First-principles data

When germanium dioxide (Pa-3, cubic) is calculated with HSE, the E_f is -1.45 eV per atom. When GeO2 (phase not stated) is measured, the formation enthalpy is -580 kJ/mol (298 K).

We ran DFT-LDA on La2InGa (Fm-3m) and found that its E_f is -0.53 eV per atom.

When Mo3Si4 (I4/mmm) is calculated with r²SCAN, the E_f is -0.41 eV per atom.

We ran MS-B86bl on calcium titanate (R-3, rhombohedral) and found that its E_f is -3.04 eV per atom. When CaTiO3 (perovskite, Pnma) is measured, the formation enthalpy is -1661 kJ/mol (298.15 K).